Computed values

Within DD-PBE0, Hg2Zn5S7 (space group I-4m2) is found to have a computed smallest direct gap of 1.769 eV.
Within r2SCAN, Ca2BiInS5 (space group Cmc21) (external pressure of 2 GPa) is found to have a computed smallest direct gap of 2.245 eV.
Within MN12-L, TeSO4 (space group C2/c) (external pressure of 8 GPa) is found to have a computed smallest direct gap of 3.226 eV.
Within mBEEF, Ba2ZrS2Te2 (space group I4/mmm) (+3% strain along the [001] axis, no transverse cell relaxation) is found to have a computed smallest direct gap of 0.523 eV.